monolayer MoTe2 on Nb2CS2 was studied in r2SCAN+rVV10 with HSE06 band edges (remark: this method failed a lab check: a barrier's change between two contacts, against spectra), where its electron barrier height equals 1.38 eV and its hole barrier height equals -0.00135 eV. Within r2SCAN with HSE06 band edges, TaSi2 on a CdSe (000-1) substrate (remark: this method failed a lab check: a barrier's change between two contacts on one III–V crystal; this method failed a lab check: a barrier's change between two nitrides or other such compounds on Si or Ge) is found to have an electron barrier height of -0.113 eV and a hole barrier height of 1.53 eV. Fm-3m Ag(111) on P42/mnm TiO2(100) was studied in r2SCAN+rVV10 with HSE06 band edges (remark: this method failed a lab check: a barrier's change between two metals on one substrate), where its electron barrier height equals 0.465 eV and its hole barrier height equals 2.91 eV. In the lab, Ag on TiO2 shows a Schottky barrier for electrons of 0.9 eV (film, approximate, after annealing in air at 250 C, I-V). Within r2SCAN with HSE06 band edges, NiSi on a CdSe (0001) substrate (remark: this method failed a lab check: a barrier's change between two contacts on one III–V crystal; this method failed a lab check: a barrier's change between two nitrides or other such compounds on Si or Ge) is found to have an electron barrier height of -0.200 eV and a hole barrier height of 1.62 eV.